r²SCAN+rVV10 run on tetragonal ordered CsTa0.5Nb0.5O3 [P4/mmm] (remark: doubtful: it includes the strain energy of another functional's geometry) finished: energy of formation = -2.67 eV/atom
PET-OMat-S (machine-learned potential) run on Mo4RuCo [R-3m] finished: energy of formation = 0.62 eV/atom
PW91 run on monoclinic ordered In0.5Ga0.5As [Cm], Cm order with 61% unlike pairs (remark: doubtful: it includes the strain energy of another functional's geometry) finished: energy of formation = -0.28 eV/atom
PBE run on orthorhombic C8Cr3MnV2 [Pmm2] finished: energy of formation = 0.37 eV/atom
SevenNet-0 (machine-learned potential) run on monoclinic Al2N4ScY [C2] finished: energy of formation = -1.38 eV/atom
PBE+D3(BJ) run on trigonal MoS3SeTa [P-3m1] finished: energy of formation = -0.96 eV/atom
PBE+U run on monoclinic CrCuO10V3 [C2/m] finished: energy of formation = -2.04 eV/atom
PBE run on CuInO2 [P3m1] finished: energy of formation = -0.85 eV/atom
PBE run on orthorhombic Co2Nd2SnZn3 [Cmcm] finished: energy of formation = -0.27 eV/atom
PBE+U run on tetragonal FMnO3Pb2 [P4/nmm] finished: energy of formation = -1.86 eV/atom
MACE-MPA-0 (machine-learned potential) run on NbSe2 [I41/a] (remark: doubtful) finished: energy of formation = -0.64 eV/atom
r2SCAN run on B1 zirconium mononitride finished: energy of formation = -1.94 eV/atom; vs lab value: formation enthalpy -87 kcal/mol (298 K)